Simulation summary

r2SCAN on HSE06 geometries gives the Be interstitial paired with substitutional Fe on the Ga site in gallium nitride (charge +1, spin 2, about Cs symmetry, nucleus: Fe with 4 N at 1.93 to 2.19 Å and 1 Be at 2.24 Å, part of the defect and with the most spin) (remark: transition-metal guests' couplings missed their lab check; the orbital term is left out, and may be large) an isotropic ⁵⁷Fe hyperfine coupling constant A_iso of -2.24 MHz and an iron-57 axial hyperfine constant (A∥ − A_iso)/2 of 4.92 MHz.
ωB97X-D3(BJ) predicts that the transition state of the gas-phase protolysis Ta(N(CH3)2)5 + N2H4 → Ta(N(CH3)2)4(NH2NH) + HN(CH3)2 (reaction path with spin multiplicity 1) has an incipient H–N bond distance of 1.34 angstrom and a MBO(H···N) for the bond being formed of 0.37.
hybrid DFT (HSE06) gives substitutional Mg on the Si site paired with substitutional Ga on the Si site in 4H-silicon carbide (4H polytype, charge -1, spin 1, on the hexagonal site of Si and the quasi-cubic site of Si, about C1 symmetry, nucleus: Ga with 4 C at 1.98 to 1.99 Å, part of the defect, 1.98 Å from the atom with the most spin) (remark: the ground state is unsure) a C_Q(⁶⁹Ga) of 8.02 MHz, an asymmetry parameter η of 0.70, a spin density integrated over the atom's Voronoi cell of 0.003 electrons, a s-projected spin magnetization within the atom's PAW sphere of -0.005 electrons, a spin-up minus spin-down p occupation in the atom's PAW sphere of -0.002 electrons and an atomic d spin population ρ_d (PAW sphere) of 0.014 electrons.
PBEsol on HSE06 geometries gives S on O's site next to Si on Hf's site in monoclinic HfO2 (P21/c) (charge +1, spin 1/2, on the O site with 4 Hf at a mean 2.20 Å, about C1 symmetry, nucleus: O with 3 Hf at 2.04 to 2.14 Å, 5.04 Å from the atom with the most spin) (remark: this charge is never the stable one) an isotropic ¹⁷O HFCC of -2.87 MHz, a uniaxial hyperfine constant b of the oxygen-17 nucleus (A∥ = a + 2b) of -3.86 MHz, a nuclear quadrupole coupling constant of ¹⁷O of 0.47 MHz and a spin density integrated over the atom's Voronoi cell of 0.024 electrons.
DD-PBE0 on HSE06 geometries gives substitutional Sc on the Hf site paired with substitutional C on the O site in ordered Hf0.5Zr0.5O2 (Pc, No. 7) (polar orthorhombic phase, Hf and Zr in alternate (001) planes, charge +2, spin 1/2, on the O site with 1 Hf and 2 Zr at a mean 2.11 Å, about C1 symmetry, nucleus: Sc with 6 O at 2.04 to 2.17 Å and 1 C at 2.26 Å, part of the defect, 2.26 Å from the atom with the most spin) (remark: transition-metal guests' couplings missed their lab check) an isotropic ⁴⁵Sc hyperfine coupling constant A_iso of 10.0 MHz and a ⁴⁵Sc dipolar hyperfine coupling constant T (A_∥ = a_iso + 2T) of 13.3 MHz.
a collision-limit estimate on PBE0-D3(BJ) with Lindemann falloff predicts that the gas-phase reaction CH3C(CH3)NCHCH2 → CH3C(CH2)NCHCH2 + H (remark: not checked against measurements) has an upper-limit log10 k (k in s⁻¹) at 300 °C with 100 Pa of N2 as bath gas of -14.6.
r2SCAN+rVV10 gives NH2 on Ge(111) terminated by one Cl atom per surface Ge atom (non-dissociative adsorption, θ = 0.80 nm⁻²) (remark: not checked against measurements; distant slab atoms move, so it may depend on the cell's size) an adsorption energy (negative if bound) of -0.97 eV.
optB88-vdW on rev-vdW-DF2 geometries predicts that an ordered monolayer of the phosphonic acid C18H39O3P (R-PO(OH)2 → RPO3* + H2, R = octadecyl) on bare Rh(111) (4.6 molecules per nm², 2 per cell) (remark: not checked against measurements; noisy by about 0.05 eV) has a substrate workfunction (WF) before SAM deposition of 5.46 eV.